| Crystal | Symmetry | System | Functional | Remark | Result |
|---|---|---|---|---|---|
| PdAl2(111) surface | Fm-3m, no. 225 | 10.3 Å film | DFT-PBEsol | doubtful | near-Fermi-level density of states (DOS, window half-width ≈ 0.2 eV) 0.476 states/eV per atom |
| MnCuInAl(110) surface | P4mm, no. 99 | 4.2 Å film | SevenNet-0 (machine-learned potential) | - | surface energy γ 1.01 J m⁻² |
| Al3As2Sb(010) surface | Imm2, no. 44 | 6.3 Å film | DFT-PBE | - | surface energy γ 0.71 J m⁻² |
| Mg3ZnO4(11-20) surface | R-3m, no. 166 | 4.5 Å film | DFT (LDA) | - | ionization energy 4.52 eV |
| Ru2FePb(110) surface | Fm-3m, no. 225 | 4.4 Å film | DFT-PBEsol | - | surface energy γ 1.37 J m⁻² |
| Ga3AlN4(010) surface | Cm, no. 8 | 4.8 Å film | DFT-PBE | - | EA 4.16 eV |
| In2Ga3Sb5 | P1 | neutral Sb vacancy (site 2 of 5), 30-atom cell, from the pure elements | DFT-PBE | doubtful | formation energy E_f 1.73 eV |
| α-TiBr3 | - | - | HSE03 | - | largest atomic spin magnetic moment 0.857 Bohr magnetons |
| Ga2Al5PAs6 | Cm, no. 8 | - | HSE06@PBE | - | theoretical band gap 2.08 eV |
| W4Mo3 | I4/mmm, no. 139 | - | DFT-PBEsol | - | near-Fermi-level density of states (DOS, window half-width ≈ 0.4 eV) 0.553 states/eV per atom |
| Sn2Pt2S3Se3Te2 | Pm | - | DFT-PBEsol | doubtful: the cell and its end members may not have kept one structure | alloy formation enthalpy from the Pm parent compounds Pt4S3Se3Te2 and Sn4S3Se3Te2 -19.52 meV/atom |
| Mg2CdHg3Te6 | C2, no. 5 | - | PET-MAD-S 1.6+D3(BJ) (machine-learned potential) | - | enthalpy of formation -0.54 eV per atom |